Calculated properties

Task: estimate the r²SCAN result for amorphous W0.62Zn0.38 (remark: a learned potential made the glass; some cells are partly ordered; this method failed its lab check).
Answer: sum of electronic and vibrational thermal conductivities at 300 K 4.48 W m-1 K-1, thermal conductivity due to electrons at 300 K 3.94 W m-1 K-1 and vibrational contribution to the thermal conductivity at 300 K 0.54 W m-1 K-1

Q: What does r²SCAN give for amorphous Ca64Ti26La10 (remark: a learned potential made the glass; the alloy has partly unmixed; this method failed its lab check)?
A: The sum of electronic and vibrational thermal conductivities at 300 K is 5.27 W m-1 K-1, the thermal conductivity due to electrons at 300 K is 4.93 W m-1 K-1 and the vibrational contribution to the thermal conductivity at 300 K is 0.35 W m-1 K-1.

Q: What does r²SCAN give for amorphous Ta0.38Ni0.26W0.14B0.22 (remark: a learned potential made the glass; this method failed its lab check)?
A: The sum of electronic and vibrational thermal conductivities at 300 K is 4.62 W m-1 K-1, the thermal conductivity due to electrons at 300 K is 4.14 W m-1 K-1 and the vibrational contribution to the thermal conductivity at 300 K is 0.47 W m-1 K-1.

Q: What does r²SCAN give for amorphous Mo0.6Y0.24Ti0.16 (remark: a learned potential made the glass; this method failed its lab check)?
A: The sum of electronic and vibrational thermal conductivities at 300 K is 5.48 W m-1 K-1, the thermal conductivity due to electrons at 300 K is 4.89 W m-1 K-1 and the vibrational contribution to the thermal conductivity at 300 K is 0.59 W m-1 K-1.

Q: What does r²SCAN give for amorphous Cu0.59Zr0.41 (remark: a learned potential made the glass; this method failed its lab check)?
A: The sum of electronic and vibrational thermal conductivities at 300 K is 4.95 W m-1 K-1, the thermal conductivity due to electrons at 300 K is 4.29 W m-1 K-1 and the vibrational contribution to the thermal conductivity at 300 K is 0.66 W m-1 K-1.

Q: What does r²SCAN give for amorphous Zr0.47Cu0.31Al0.13Ni0.09 (remark: a learned potential made the glass; this method failed its lab check)?
A: The sum of electronic and vibrational thermal conductivities at 300 K is 4.80 W m-1 K-1, the thermal conductivity due to electrons at 300 K is 4.21 W m-1 K-1 and the vibrational contribution to the thermal conductivity at 300 K is 0.59 W m-1 K-1.

Q: What does r²SCAN give for amorphous Zr0.67N0.33 (remark: a learned potential made the glass; some cells are partly ordered; this method failed its lab check)?
A: The sum of electronic and vibrational thermal conductivities at 300 K is 3.68 W m-1 K-1, the thermal conductivity due to electrons at 300 K is 3.11 W m-1 K-1 and the vibrational contribution to the thermal conductivity at 300 K is 0.57 W m-1 K-1.

Q: What does r²SCAN give for amorphous W0.57Mo0.12B0.31 (remark: a learned potential made the glass; this method failed its lab check)?
A: The sum of electronic and vibrational thermal conductivities at 300 K is 5.22 W m-1 K-1, the thermal conductivity due to electrons at 300 K is 4.70 W m-1 K-1 and the vibrational contribution to the thermal conductivity at 300 K is 0.52 W m-1 K-1.

Task: estimate the r²SCAN result for amorphous Mo64Nb36 (remark: a learned potential made the glass; this method failed its lab check).
Answer: sum of electronic and vibrational thermal conductivities at 300 K 7.94 W m-1 K-1, thermal conductivity due to electrons at 300 K 7.10 W m-1 K-1 and vibrational contribution to the thermal conductivity at 300 K 0.83 W m-1 K-1

Q: What does r²SCAN give for amorphous Ti0.56Ta0.18Zr0.12Si0.14 (remark: a learned potential made the glass; some cells are partly ordered; this method failed its lab check)?
A: The sum of electronic and vibrational thermal conductivities at 300 K is 4.71 W m-1 K-1, the thermal conductivity due to electrons at 300 K is 4.16 W m-1 K-1 and the vibrational contribution to the thermal conductivity at 300 K is 0.55 W m-1 K-1.

Q: What does r²SCAN give for amorphous Ni–Zr (50 at.% Ni and 50 at.% Zr) (remark: a learned potential made the glass; this method failed its lab check)?
A: The sum of electronic and vibrational thermal conductivities at 300 K is 5.00 W m-1 K-1, the thermal conductivity due to electrons at 300 K is 4.35 W m-1 K-1 and the vibrational contribution to the thermal conductivity at 300 K is 0.65 W m-1 K-1.

Q: What does r²SCAN give for amorphous W–Zr (50 at.% W and 50 at.% Zr) (remark: a learned potential made the glass; this method failed its lab check)?
A: The sum of electronic and vibrational thermal conductivities at 300 K is 5.46 W m-1 K-1, the thermal conductivity due to electrons at 300 K is 4.92 W m-1 K-1 and the vibrational contribution to the thermal conductivity at 300 K is 0.55 W m-1 K-1.

Q: What does r²SCAN give for amorphous Zr0.66Pd0.21N0.13 (remark: a learned potential made the glass; this method failed its lab check)?
A: The sum of electronic and vibrational thermal conductivities at 300 K is 4.33 W m-1 K-1, the thermal conductivity due to electrons at 300 K is 3.83 W m-1 K-1 and the vibrational contribution to the thermal conductivity at 300 K is 0.50 W m-1 K-1.

Q: What does r²SCAN give for amorphous Ta62Nb23B8Pd7 (remark: a learned potential made the glass; this method failed its lab check)?
A: The sum of electronic and vibrational thermal conductivities at 300 K is 5.52 W m-1 K-1, the thermal conductivity due to electrons at 300 K is 5.01 W m-1 K-1 and the vibrational contribution to the thermal conductivity at 300 K is 0.51 W m-1 K-1.

Q: What does r²SCAN give for amorphous Ni50Mo32W18 (remark: a learned potential made the glass; some cells are partly ordered; this method failed its lab check)?
A: The sum of electronic and vibrational thermal conductivities at 300 K is 6.60 W m-1 K-1, the thermal conductivity due to electrons at 300 K is 5.90 W m-1 K-1 and the vibrational contribution to the thermal conductivity at 300 K is 0.70 W m-1 K-1.

Task: estimate the r²SCAN result for amorphous Ti–Si (60 at.% Ti and 40 at.% Si) (remark: a learned potential made the glass; this method failed its lab check).
Answer: sum of electronic and vibrational thermal conductivities at 300 K 4.26 W m-1 K-1, thermal conductivity due to electrons at 300 K 3.45 W m-1 K-1 and vibrational contribution to the thermal conductivity at 300 K 0.81 W m-1 K-1